HSE gives Mg2ScIn (P4/mmm) a lowest zone-centre optic mode frequency (negative when imaginary) of 136.5 cm⁻¹.